monoclinic Ca2CuNi2V3O12 (space group C2/c, #15) / Boltzmann equation in r2SCAN+U (remark: without scattering by spins) / ratio of maximum to minimum directional lattice thermal conductivity at room temperature from the Boltzmann transport equation with r2SCAN+U: 1.30 / κ_lat along the lowest-conductivity axis (T = 300 K, BTE, r²SCAN+U): 1.79 W m-1 K-1 / Tr(κ_ph)/3 at room temperature from the phonon Boltzmann equation at the r2SCAN+U level: 1.99 W m-1 K-1
CuAl2O4 (space group I41/amd) / Boltzmann equation in r2SCAN+U (remark: without scattering by spins) / ratio of maximum to minimum directional lattice thermal conductivity at room temperature from the Boltzmann transport equation with r2SCAN+U: 1.10 / κ_lat along the lowest-conductivity axis (T = 300 K, BTE, r²SCAN+U): 5.99 W m-1 K-1 / Tr(κ_ph)/3 at room temperature from the phonon Boltzmann equation at the r2SCAN+U level: 6.20 W m-1 K-1 / mean phonon thermal conductivity κ_ph at room temperature and 20 nm grain size calculated using r2SCAN with a Hubbard U correction: 3.9 W m-1 K-1
ZnNiO2 (space group R-3m) / Boltzmann equation in r2SCAN+U (remark: without scattering by spins) / ratio of maximum to minimum directional lattice thermal conductivity at room temperature from the Boltzmann transport equation with r2SCAN+U: 1.00 / κ_lat along the lowest-conductivity axis (T = 300 K, BTE, r²SCAN+U): 12.09 W m-1 K-1 / isotropically averaged lattice contribution to the thermal conductivity at room temperature (DFT+U, r2SCAN functional): 12.1 W m-1 K-1
trigonal Ni4Ta2O9 (space group P-3c1, #165) / Boltzmann equation in r2SCAN+U (remark: without scattering by spins) / ratio of maximum to minimum directional lattice thermal conductivity at room temperature from the Boltzmann transport equation with r2SCAN+U: 1.01 / κ_lat along the lowest-conductivity axis (T = 300 K, BTE, r²SCAN+U): 8.11 W m-1 K-1 / isotropically averaged lattice contribution to the thermal conductivity at room temperature (DFT+U, r2SCAN functional): 8.20 W m-1 K-1
Mg4MnO5 (space group I4/m) / Boltzmann equation in r2SCAN+U (remark: without scattering by spins) / ratio of maximum to minimum directional lattice thermal conductivity at room temperature from the Boltzmann transport equation with r2SCAN+U: 1.04 / κ_lat along the lowest-conductivity axis (T = 300 K, BTE, r²SCAN+U): 18.78 W m-1 K-1 / Tr(κ_ph)/3 at room temperature from the phonon Boltzmann equation at the r2SCAN+U level: 19.25 W m-1 K-1 / mean phonon thermal conductivity κ_ph at room temperature and 20 nm grain size calculated using r2SCAN with a Hubbard U correction: 6.5 W m-1 K-1
MgVSiO4 (space group P4122) / Boltzmann equation in r2SCAN+U (remark: without scattering by spins) / ratio of maximum to minimum directional lattice thermal conductivity at room temperature from the Boltzmann transport equation with r2SCAN+U: 1.01 / κ_lat along the lowest-conductivity axis (T = 300 K, BTE, r²SCAN+U): 24.53 W m-1 K-1 / isotropically averaged lattice contribution to the thermal conductivity at room temperature (DFT+U, r2SCAN functional): 24.6 W m-1 K-1
monoclinic Cu2ScO4 (space group C2/c, #15) / Boltzmann equation in r2SCAN+U (remark: without scattering by spins) / ratio of maximum to minimum directional lattice thermal conductivity at room temperature from the Boltzmann transport equation with r2SCAN+U: 1.39 / κ_lat along the lowest-conductivity axis (T = 300 K, BTE, r²SCAN+U): 11.42 W m-1 K-1 / isotropically averaged lattice contribution to the thermal conductivity at room temperature (DFT+U, r2SCAN functional): 13.2 W m-1 K-1
monoclinic TbBiV2W2O12 (space group Pc, #7) / Boltzmann equation in r2SCAN+U (remark: without scattering by spins) / ratio of maximum to minimum directional lattice thermal conductivity at room temperature from the Boltzmann transport equation with r2SCAN+U: 1.41 / κ_lat along the lowest-conductivity axis (T = 300 K, BTE, r²SCAN+U): 2.85 W m-1 K-1 / isotropically averaged lattice contribution to the thermal conductivity at room temperature (DFT+U, r2SCAN functional): 3.36 W m-1 K-1
orthorhombic HfVO3 (space group Pna21, #33) / Boltzmann equation in r2SCAN+U (remark: without scattering by spins) / ratio of maximum to minimum directional lattice thermal conductivity at room temperature from the Boltzmann transport equation with r2SCAN+U: 1.24 / κ_lat along the lowest-conductivity axis (T = 300 K, BTE, r²SCAN+U): 9.02 W m-1 K-1 / isotropically averaged lattice contribution to the thermal conductivity at room temperature (DFT+U, r2SCAN functional): 10.4 W m-1 K-1
SmMoO3 (space group R-3) / Boltzmann equation in r2SCAN+U (remark: without scattering by spins) / ratio of maximum to minimum directional lattice thermal conductivity at room temperature from the Boltzmann transport equation with r2SCAN+U: 1.19 / κ_lat along the lowest-conductivity axis (T = 300 K, BTE, r²SCAN+U): 6.08 W m-1 K-1 / isotropically averaged lattice contribution to the thermal conductivity at room temperature (DFT+U, r2SCAN functional): 6.45 W m-1 K-1
monoclinic CuTi2O5 (space group C2/c, #15) / Boltzmann equation in r2SCAN+U (remark: without scattering by spins) / ratio of maximum to minimum directional lattice thermal conductivity at room temperature from the Boltzmann transport equation with r2SCAN+U: 1.41 / κ_lat along the lowest-conductivity axis (T = 300 K, BTE, r²SCAN+U): 4.77 W m-1 K-1 / isotropically averaged lattice contribution to the thermal conductivity at room temperature (DFT+U, r2SCAN functional): 5.40 W m-1 K-1
monoclinic Cr2TiV2O10 (space group Pc, #7) / Boltzmann equation in r2SCAN+U (remark: without scattering by spins) / ratio of maximum to minimum directional lattice thermal conductivity at room temperature from the Boltzmann transport equation with r2SCAN+U: 1.15 / κ_lat along the lowest-conductivity axis (T = 300 K, BTE, r²SCAN+U): 7.56 W m-1 K-1 / isotropically averaged lattice contribution to the thermal conductivity at room temperature (DFT+U, r2SCAN functional): 8.00 W m-1 K-1